Calculated properties

baddeleyite-type HfO$_{2}$, Hf-site Ti next to Hf-site In, charge 0, spin 1/2, about C1 symmetry by PBEsol on HSE06 geometries (remark: a lower, rearranged state exists) => net spin on all the Hf atoms -0.03 electrons, net spin on all the In atoms 0.00 electrons, net spin on all the O atoms 1.06 electrons, net spin on all the Ti atoms -0.03 electrons
HfZrO4 in Pc, W on Hf's site, polar orthorhombic phase, Hf and Zr in alternate (001) planes, charge -1, spin 3/2, about C1 symmetry by HSE06 hybrid DFT => net spin on all the Hf atoms 0.04 electrons, net spin on all the O atoms 0.62 electrons, net spin on all the W atoms 2.20 electrons, net spin on all the Zr atoms 0.14 electrons